Compound & Symmetry & Case & Method & Remark & Average volume per atom [Å³/atom] \\
\hline
WSn3S5Se3 & Pm & - & rVV10 & - & 24.4 \\
SbAsV2O8 & P2 & - & LDA & - & 14.5 \\
Mg2GaBiO6 (magnesium gallium bismuth oxide) & R3 & (10-10)-plane biaxial strain: -1.5% & GGA-PBEsol & - & 10.8 \\
Zr-Cu-Ga compound ZrCu2Ga & Fm-3m & - & WC & - & 14.5 \\
CdZn2STe2 & I-4m2 & +1.5% uniaxial strain along [001] & vdW-DF-C09 & - & 26.6 \\
AlB3AsSb3 & Pmm2 & - & GGA-PBEsol & - & 19.2 \\
La2Au4Zn2GaSn & C222 & - & PET-MAD-S 1.6 (machine-learned potential) & doubtful: it relaxed to a cell whose proportions differ from the given one's by over 8% & 21.5 \\
GaAl3As3Sb & P3m1 & (0001)-plane biaxial strain: -2.4% & GFN1-xTB (tight binding) & - & 22.4 \\
CdZn3Te4 (cadmium zinc telluride) & P-4m2 & (001)-plane biaxial strain: -1.6% & Stillinger-Weber (force field) & - & 29.3 \\
Ta-Nb-V compound TaNbV3 & Cm & 6 GPa & SevenNet-0 (machine-learned potential) & - & 15.1 \\
TiCrN (titanium chromium nitride) & P4/nmm & - & GGA-PBEsol & - & 10.1 \\
Hg5Se2Te3 & R3m & - & optB88-vdW & - & 34.1 \\
AuF3 (gold(III) fluoride) & P6_322 & - & r²SCAN+D3(BJ)+SOC & - & 14.3 \\
LaFe2Ge2 (lanthanum iron germanide) & I4/mmm & uniaxial strain ∥ [100]: +1.6% & r²SCAN & - & 17.3 \\
LaHgS2 (lanthanum mercury sulfide) & Pmma & - & GGA-PBEsol & - & 24.1 \\
Ba2TaO4 (barium tantalum oxide) & I4/mmm & - & OFR2 & - & 15.7 \\